First-principles data

Calculations on Os on Ge's site in rutile GeO2 (space group P42/mnm) (net spin 3 μB at charge +1 and 2 μB at charge 0) with HSE06 + one-dimensional multiphonon theory (remark: the spin is unsure; other routes probably dominate; such values missed their lab check badly, and real capture can be far faster) yield a direct nonradiative multiphonon hole capture cross section at T = 150 K, initial charge state 0 of 5.3e-23 cm², a direct nonradiative multiphonon hole capture cross section at T = 450 K, initial charge state 0 of 9.3e-23 cm², a hole capture coefficient C_p at 300 K by direct multiphonon capture, initial charge state 0 of 6e-16 cm³/s and an E_a of the hole-capture cross-section σ_p(T) around 300 K (initial charge state q = 0) of 0.02 eV.